DFT results

HSE predicts that the magnesium-beryllium pair (Mg_Al–Be_Al) in Al1 N1 (charge 0, spin 1, about C1 symmetry, nucleus: Al with 4 N at 1.83 to 1.89 Å, 1.89 Å from the atom with the most spin) (remark: the isotropic part lacks core polarization) has an isotropic hyperfine parameter a for ²⁷Al of -13.3 MHz and an axial part b of the aluminum-27 hyperfine interaction (A∥ = A_iso + 2b) of 0.39 MHz.